Simulation summary

Within r2SCAN+U, FeRuO4 [I4_1md, no. 109] is found to have a volumetric mass density of 5.81 g/cm³ and an energy above the convex hull of competing phases of -19 meV/atom. Within r2SCAN, BaLaMgTaO6 [P21/m] is found to have a volumetric mass density of 7.31 g/cm³, an energy above the convex hull of competing phases of 1 meV/atom and an energy of cohesion of 6.66 eV atom⁻¹. silver iodide [P6_3/mmc, no. 194] was studied in r2SCAN+rVV10, where its volumetric mass density equals 6.89 g/cm³ and its energy of cohesion equals 2.56 eV atom⁻¹. Experimentally, AgI (phase not stated) has a density of 5.68 g/cm³ (298 K) and a cohesive energy of 109 kcal/mol. Within r2SCAN+U, hetaerolite (zinc manganite) is found to have a volumetric mass density of 5.24 g/cm³. Experimentally, it has a density of 5.2 g/cm³ (hetaerolite). CaGeN2 [Pna2_1, no. 33] was studied in r2SCAN, where its volumetric mass density equals 4.31 g/cm³, its energy above the convex hull of competing phases equals 9 meV/atom and its energy of cohesion equals 4.68 eV atom⁻¹. Be4OF6 [C2] was studied in r2SCAN+rVV10, where its volumetric mass density equals 2.65 g/cm³, its energy above the convex hull of competing phases equals 30 meV/atom and its energy of cohesion equals 5.56 eV atom⁻¹. Within PBE, LaPdAuInSn [P4/nmm, no. 129] is found to have a volumetric mass density of 9.36 g/cm³, an energy above the convex hull of competing phases of 12 meV/atom, an energy of cohesion of 4.01 eV atom⁻¹ and a total density of states (TDOS) at EF of 0.62 per eV per atom. orthorhombic CaMoO3 was studied in r2SCAN+U, where its volumetric mass density equals 5.10 g/cm³ and its energy above the convex hull of competing phases equals 6 meV/atom. In experiments on it, the density is 5.171 g/cm³ (perovskite type, X-ray cell volume). SrHgSn [P6_3mc, no. 186] was studied in r2SCAN, where its volumetric mass density equals 7.70 g/cm³, its energy of cohesion equals 2.48 eV atom⁻¹ and its total density of states (TDOS) at EF equals 0.08 per eV per atom. NbPdSi [Pnma, no. 62] was studied in r2SCAN, where its volumetric mass density equals 8.36 g/cm³, its energy above the convex hull of competing phases equals -19 meV/atom, its energy of cohesion equals 5.78 eV atom⁻¹ and its total density of states (TDOS) at EF equals 0.55 per eV per atom. Hf6CoGa2 [P-62m, no. 189] was studied in r2SCAN, where its volumetric mass density equals 12.28 g/cm³, its energy above the convex hull of competing phases equals 11 meV/atom, its energy of cohesion equals 5.79 eV atom⁻¹ and its total density of states (TDOS) at EF equals 1.08 per eV per atom. Within r2SCAN, CsMnCl4 [R-3] is found to have a volumetric mass density of 3.04 g/cm³, an energy above the convex hull of competing phases of 24 meV/atom and an energy of cohesion of 3.23 eV atom⁻¹. Within PBE, Ag2BaSnS4 [I222, no. 23] is found to have a volumetric mass density of 4.77 g/cm³, an energy above the convex hull of competing phases of -43 meV/atom and an energy of cohesion of 3.58 eV atom⁻¹. Measurements on it find a density of 4.994 g/cm³ (orthorhombic, directly measured density). spinel magnesium scandium selenide [Fd-3m, no. 227] was studied in r2SCAN, where its volumetric mass density equals 4.09 g/cm³, its energy above the convex hull of competing phases equals -6 meV/atom and its energy of cohesion equals 4.67 eV atom⁻¹. Within r2SCAN, BiPt2ScO8 [C2/m, no. 12] is found to have a volumetric mass density of 8.90 g/cm³, an energy above the convex hull of competing phases of 131 meV/atom and an energy of cohesion of 4.69 eV atom⁻¹. Within PBE, mercury sulfide [R3m, no. 160] is found to have a volumetric mass density of 7.35 g/cm³, an energy above the convex hull of competing phases of 111 meV/atom, an energy of cohesion of 1.66 eV atom⁻¹ and a total density of states (TDOS) at EF of 0.01 per eV per atom. In experiments on HgS (alpha, P3121), the density is 8.1 g/cm³ (298 K). In experiments on HgS (phase not stated), the cohesive energy is 398.3 kJ/mol (298 K). Hg5Te2I2 [C2/m, no. 12] was studied in rev-vdW-DF2, where its volumetric mass density equals 7.34 g/cm³. CrIrSi [Pnma, no. 62] was studied in r2SCAN, where its volumetric mass density equals 10.72 g/cm³, its energy above the convex hull of competing phases equals -153 meV/atom, its energy of cohesion equals 5.73 eV atom⁻¹ and its total density of states (TDOS) at EF equals 0.04 per eV per atom. MgFeV2O8 [P-1, no. 2] was studied in r2SCAN+U, where its volumetric mass density equals 3.62 g/cm³. antifluorite K2ReCl6 [Fm-3m] was studied in r2SCAN+rVV10, where its volumetric mass density equals 3.45 g/cm³, its energy above the convex hull of competing phases equals -102 meV/atom and its energy of cohesion equals 3.60 eV atom⁻¹. When K2ReCl6 (Fm-3m) is measured, the density is 3.34 g/cm³ (298 K). chromium(II,III) oxide [P-1, no. 2] was studied in r2SCAN+U, where its volumetric mass density equals 4.79 g/cm³ and its energy above the convex hull of competing phases equals 67 meV/atom. Within r2SCAN, Mg3Cu2Si [P-3m1, no. 164] is found to have a volumetric mass density of 3.95 g/cm³, an energy of cohesion of 2.93 eV atom⁻¹ and a total density of states (TDOS) at EF of 0.268 per eV per atom. Within r2SCAN, B2 zirconium cobalt (NSP calculation) is found to have a volumetric mass density of 7.89 g/cm³, an energy of cohesion of 5.33 eV atom⁻¹ and a total density of states (TDOS) at EF of 1.16 per eV per atom. As measured, ZrCo (Pm-3m) has a density of 7.7 g/cm³. CsAu2TaSe4 [P2, no. 3] was studied in r2SCAN, where its volumetric mass density equals 6.28 g/cm³, its energy above the convex hull of competing phases equals 29 meV/atom and its energy of cohesion equals 3.94 eV atom⁻¹.